DFT results

Compound & Space group & Theory & Result \\
\hline
TiTa3Fe4Sb4 & P-43m & r2SCAN & mass per unit volume 10.44 g/cm^3; energy relative to competing phases 27 meV per atom; cohesive energy 4.99 eV atom⁻¹; D(E_F) 0.39 per eV per atom \\
rhombohedral PaNaN2 & R-3m & r2SCAN & mass per unit volume 7.54 g/cm^3; energy relative to competing phases -135 meV per atom; cohesive energy 5.67 eV atom⁻¹ \\
tetragonal IrRu2Nb2 & P4/m & r2SCAN & mass per unit volume 12.48 g/cm^3; cohesive energy 6.88 eV atom⁻¹; D(E_F) 0.684 per eV per atom \\
tetragonal Sn2Ti6N & I4/mmm & r2SCAN & mass per unit volume 6.21 g/cm^3; cohesive energy 5.09 eV atom⁻¹; D(E_F) 0.541 per eV per atom \\